{"formula": "amorphous Al2O3 with 7.2 OH per nm²", "case": "CF3C2H4SH adsorbed, 1.11 nm² cell", "xc": "optB88-vdW//r2SCAN+rVV10", "remark": "not checked against measurements; one patch of a glass that a learned potential made; the slab has a lower form", "molecular adsorption energy (negative if bound) [eV]": -1.06}